Calculated properties

a single W adatom on Cu(100) under 1.5% of biaxial tension by GGA-PBEsol (remark: the same calculation in r2SCAN+rVV10 missed its lab check on metal adatoms; functionals disagree on its spin) → adatom adsorption energy, E_ads = E(slab+atom) − E(slab) − E(atom) -4.220 eV
Al2O3 (amorphous, 7.2 surface F per nm²), surface Al atom (bonded to F and 4 O, and to Br of the adsorbate; 1.8 Å below the adsorbate-free surface's top heavy atom) beside intact adsorbed HBr, θ = 0.90 nm⁻² by r2SCAN ΔSCF on r2SCAN+rVV10 geometries (remark: its lab check passed, but had no case like this; one small patch, and a learned potential made the glass; the surface is metastable, as it has a lower form; its calibration, in a metal, may not carry over; a bond of the surface opens) → EB(Al 2p3/2) (adsorbate-free surface E_vac = 0, calibrated to one experimental line) 81.84 eV
reaction in which peracetic acid oxidizes the Ge–Si bond of the SiGe model cluster GeF3–SiH3 in water, 3 additional explicit waters, etchant concentration 1 mol L⁻¹, via a stepwise oxidation mechanism, not the lowest route located by LC-ωPBE-D3(BJ)/SMD//B3LYP-D4 (remark: this method missed its lab check; rough, as a constrained structure stands in for a saddle; ωB97M-V's barriers for Ge and SiGe are far above those from measured etch rates) → maximum Gibbs energy rise from the reactants or any minimum to a later transition state at 25 °C 87.4 kJ/mol
amorphous phase of InGaZnO4 (3 K/ps quench), Zn atom (neighbours O at 1.82, 1.91 and 1.98 Å; nearest metal Ga at 2.78 Å; 2.32 Å from the defect) at an O vacancy (charge +2; the missing O was bonded to 1 In, 1 Ga and 1 Zn; nearest metals Ga at 2.2 Å, In at 2.3 Å, Zn at 2.3 Å, Zn at 2.7 Å and Zn at 3.2 Å) by HSE06 on r2SCAN geometries (remark: such values missed their lab check; a learned potential made the glass) → ⁶⁷Zn NQCC (C_Q) 51.1 MHz, quadrupolar asymmetry parameter ηQ 0.67